Simulation summary

MACE-MPA-0 (machine-learned potential) run on LiAgSO4 (space group I-4, tetragonal) finished: E_form = -1.54 eV per atom
HSE run on BiAsSe (space group Pnma, orthorhombic) (remark: doubtful: it includes the strain energy of another functional's geometry) finished: E_form = -0.15 eV per atom
r²SCAN run on Zr6Mo3W (space group Amm2, orthorhombic) finished: E_form = 0.10 eV per atom
PET-OMat-S (machine-learned potential) run on WReSe4, two-dimensional structure finished: E_form = -0.36 eV per atom